With r²SCAN, we obtain for Ca diffusion by exchange with a vacancy in ruthenium aluminide (RuAl) (Pm-3m) (substituting for Al, as a complex with a vacant Al site) (remark: this method missed its lab check; an upper bound; the vacancy wasn't relaxed in its final electronic state) an activation energy for diffusion with a frozen-in vacancy concentration of 3.09 eV.
With PBEsol on r2SCAN geometries, we obtain for Sb diffusion by exchange with a vacancy in Ti2AlC (P6_3/mmc) (substituting for Al, as a complex with a vacant Al site) (remark: the same calculation in r2SCAN missed its lab check) an activation energy for diffusion with a frozen-in vacancy concentration of 0.69 eV.
Calculations on Rh diffusion by exchange with a vacancy in tungsten carbide (WC) (P-6m2) (substituting for C, as a complex with a vacant C site) with r²SCAN (remark: this method missed its lab check; an upper bound) yield an activation energy for diffusion with a frozen-in vacancy concentration of 2.77 eV.
With r²SCAN, we obtain for Cd diffusion by exchange with a vacancy in molybdenum disilicide (MoSi2) (I4/mmm) (substituting for Si, as a complex with a vacant Si site) (remark: this method missed its lab check; may not be converged with the cell's size) an activation energy for diffusion with a frozen-in vacancy concentration of 0.93 eV.
Calculations on Au migration by the vacancy mechanism in NbN (P-6m2) (on Nb's site, paired with a vacancy of Nb) with RPBE on r2SCAN geometries (remark: the same calculation in r2SCAN missed its lab check) yield an activation energy for diffusion with a frozen-in vacancy concentration of 2.15 eV.
With r²SCAN, we obtain for Zn diffusion by exchange with a vacancy in iridium oxide (IrO2) (P4_2/mnm) (substituting for Ir, as a complex with a vacant Ir site) (remark: this method missed its lab check; a structure wasn't relaxed in its final electronic state) an activation energy for diffusion with a frozen-in vacancy concentration of 4.21 eV.
With PBEsol on r2SCAN geometries, we obtain for Au migration by the vacancy mechanism in RuTi (Pm-3m) (on Ru's site, paired with a vacancy of Ru) (remark: the same calculation in r2SCAN missed its lab check; an upper bound) an activation energy for diffusion with a frozen-in vacancy concentration of 3.79 eV.
Calculations on Pt migration by the vacancy mechanism in VN (P-6m2) (on V's site, paired with a vacancy of V) with r²SCAN (remark: this method missed its lab check; a structure wasn't relaxed in its final electronic state) yield an activation energy for diffusion with a frozen-in vacancy concentration of 1.89 eV.